Computed values

When Sr4Al5Sn in Amm2 (on the lattice of Sr4Al5Ga) is calculated with r2SCAN meta-GGA, the density of electronic states g(E) within roughly 0.2 eV on either side of the Fermi level is 0.451 states/eV per atom, the isotropic shear modulus μ (Hill approximation) is 27.31 GPa, the polycrystalline Young's modulus (Hill) is 67.38 GPa, the Poisson's ratio (Hill) is 0.233, the longitudinal wave velocity of the polycrystalline aggregate is 4.848 km/s and the transverse acoustic velocity vT in polycrystalline form is 2.859 km/s.

We ran DFT (PBEsol) on the Co-Ni-Pd compound Co2NiPd in P2_1/m, no. 11 (on the lattice of Co2NiCu) and found that its density of electronic states g(E) within roughly 0.2 eV on either side of the Fermi level is 1.017 states/eV per atom, its spin polarization near EF is -69.50 % and its largest on-site spin moment is 1.711 μ_B.

When rock-salt HgO (at 12 GPa) is calculated with AM05, the density of electronic states g(E) within roughly 0.2 eV on either side of the Fermi level is 0.358 states/eV per atom and the average Fermi velocity is 3.512 10⁵ m/s.

When Ba2SnGeO6 in P4/mmm, no. 123 (+1.2% biaxial strain in the (001) plane) is calculated with DFT (PBEsol), the density of electronic states g(E) within roughly 0.2 eV on either side of the Fermi level is 0.153 states/eV per atom, the E_strained − E_unstrained is 3.330 meV atom⁻¹ and the mean in-plane stress (negative in compression) is 3.533 GPa.